Calculated properties

## beta-HgS (F-43m), Ga substituting for Hg, 1 in 27
DFT (r2SCAN) results
a: 5.922 Å
average distance from the dopant site to its 4 nearest neighbors: 2.330 Å
per-atom volume change ΔV/V_0: -0.412 %

## LaAu2AgAl2 (P-3m1)
DFT (r2SCAN) results
D(E) averaged from about 0.2 eV below to about 0.2 eV above E_F: 0.465 states/eV per atom

## CoAlGe (P4/nmm), (100) surface, 7.8 Å film
optB86b-vdW results
D(E) averaged from about 0.2 eV below to about 0.2 eV above E_F: 0.658 states/eV per atom
maximum local spin moment: 0.000 μB

## BaSc2Pt2 (I4/mmm), Mg at the Sc position, on 1 of 10 sublattice sites
DFT (r2SCAN) results
substitution energy: 0.22 eV

## Ga3TeSeS, Al at the Ga position (next to 1 Ga, 1 S and 2 Te) in a sheet, Al doping level: 5.56%
DFT-PBEsol results
remark: doubtful
E_vac − E_VBM: 5.22 eV

## BaCuBi (I41md), (100)-oriented surface, film thickness 9.4 Å
DFT (r2SCAN) results
E_surf: 0.72 J/m^2

## W4Co8NiPt3 (I4/mmm)
DFT-PBEsol results
D(E) averaged from about 0.4 eV below to about 0.4 eV above E_F: 0.984 states/eV per atom
mixing energy relative to WCo2Pt and WCo2Ni in the P4/mmm structure: 2.372 meV/atom

## CaEuFe4Si4 (Cmmm)
DFT-PBEsol results
average volume per atom: 15.0 A^3/atom